{"formula": "gas-phase reaction Si(CH3)2(N(CH3)2)2 + Si(NH2)(OSiH3)3 → Si(CH3)2(N(CH3)2)(NHSi(OSiH3)3) + HN(CH3)2", "case": "second reactant: a molecular model of an amino group on oxide; surface modeled: silicon oxynitride", "xc": "r2SCAN-D4//ωB97X-D3(BJ)", "remark": "not checked against measurements", "reaction enthalpy at 298 K [kJ/mol]": -27.4}
{"formula": "B at the (10-13)[1-210] symmetric tilt grain boundary in hcp Ru", "case": "1.5 solute atoms per nm²", "xc": "RPBE", "remark": "the same calculation in r2SCAN missed its lab check", "segregation energy from its most stable site in bulk Ru (negative if bound) (most stable site) [eV]": -1.81}
{"formula": "O-site N in amorphous In-Ga mixed oxide ([In]:[Ga] = 2:1)", "case": "mean over 3 sites with 4 In around the replaced O", "xc": "DFT-HSE06", "remark": "a learned potential made the glass; not checked against measurements, and a related check on crystals missed; a single hole may be bound too weakly", "effective correlation energy U [eV]": -0.20}
{"formula": "an isolated pair of neutral F and K atoms", "case": "lowest electronic state found, relative to the separate atoms", "xc": "scalar-relativistic r2SCAN", "remark": "not checked against measurements", "interaction energy (0.9 Å apart) [eV]": 50.24, "interaction energy (1 Å apart) [eV]": 31.40, "interaction energy (1.1 Å apart) [eV]": 20.18, "interaction energy (1.2 Å apart) [eV]": 12.79, "interaction energy (1.3 Å apart) [eV]": 7.355, "interaction energy (1.4 Å apart) [eV]": 3.258}
{"formula": "amorphous TiO2 with 4.1 OH per nm²", "case": "reaction Ru(tmm)(CO)3 → Ru(tmm)(CO)2* + CO (Ru(tmm)(CO)3 = tricarbonyl(trimethylenemethane)ruthenium) at a full inhibitor layer of acetic acid (bound by AcOH + OH* → C2H3O2* + H2O; 4.1 per nm²), 1.46 nm² cell", "xc": "optB88-vdW//r2SCAN+rVV10", "remark": "not checked against measurements; an unconfirmed saddle; one patch of a glass that a learned potential made", "transition-state energy (relative to the separated reactants) [eV]": 0.90, "activation barrier (from the adsorbed state) [eV]": 1.88, "shift of the transition-state energy by the inhibitor (inhibited less uninhibited surface, each at its best site) [eV]": 0.18}
{"formula": "aqueous conversion of [Zr(C2O4)(OH)3(H2O)]⁻ (distorted octahedral, singlet, ligand bound by 2 carboxyl O) to [Zr(C2O4)(OH)3(H2O)2]⁻ (pentagonal bipyramidal, singlet, ligand bound by 2 carboxyl O)", "case": "balanced by liquid water; ligand, in any protonation state: oxalate", "xc": "PBE0-D3(BJ)/SMD//B3LYP-D4 with no outer waters", "remark": "not checked against measurements", "standard Gibbs energy change at 25 °C [kJ/mol]": 29.9}
{"formula": "Rh lattice-matched in-plane to an Au(110) substrate", "xc": "DFT-PBEsol", "remark": "the same calculation in r2SCAN+rVV10 missed its lab check on wetting", "energy per atom to add monolayer 1 from the unstrained bulk metal (negative if it wets) [eV]": 1.29, "energy per atom to add monolayer 2 from the unstrained bulk metal [eV]": 0.36, "change in surface energy from the first monolayer, against the bulk metal [J/m²]": 1.76, "binding energy per atom of the first monolayer against free atoms (positive if bound) [eV]": 5.38, "energy per atom to bury the first monolayer under the substrate's top layer [eV]": -0.46}
{"formula": "monoclinic P21/c Hf0.5Zr0.5O2 with 12.5% cation-site Gd doping and 3.12% of O sites vacant for charge compensation", "case": "clamped to the polar phase's (001) plane at +2% biaxial strain, in its own lowest orientation, one quasi-random Hf14Zr14Gd4O62 cell", "xc": "DFT (LDA)", "remark": "not checked against measurements; 4f levels left out", "theoretical band gap (counting any defect levels) [eV]": 3.59}